Simulation summary

crystal  symmetry  case  functional  result
Al₂CuZr  No. 123  neutral copper monovacancy (V_Cu), 32-atom host supercell, chemical potentials taken from the elemental phases  PET-OMAD-S (machine-learned potential)  formation energy 1.50 eV
Ni₂Y₂Se  No. 166  (101̄1) surface, 13.4 Å thick film  BEEF-vdW  density of states within about 0.2 eV of the Fermi level 0.846 states/eV per atom; spin polarisation near the Fermi level -1.39 %; largest spin moment on one atom 0.076 μB